Crystal & System & Method & Remark & Log10 of the reaction probability per collision from the gas (300 °C, if the layer doesn't block it) \\
\hline
reaction Mo(N(CH3)2)4* → Mo(CH3NCH2)(N(CH3)2)3* + H* on Mo(110) precovered with 3.4 N(CH3)2 per nm² & in-plane cell area 1.75 nm² & harmonic transition-state theory on RPBE//rev-vdW-DF2 & the barrier may be too low, as DFT didn't follow the whole path; may be too fast, as any rise to the separated fragments isn't counted & -48.0 \\
CO* dissociation to C* and O* on Ru(101̄5) at a precoverage of 8.9 CO nm⁻² & in-plane cell area 1.35 nm² & harmonic transition-state theory on optB88-vdW//rev-vdW-DF2 & the same calculation in rev-vdW-DF2 missed its lab check on clean surfaces' barriers; the layer rearranges into a higher form than its reference, and a lower one may exist; the search may have missed a lower arrangement of the layer; any barrier to entering the layer is left out & -0.9 \\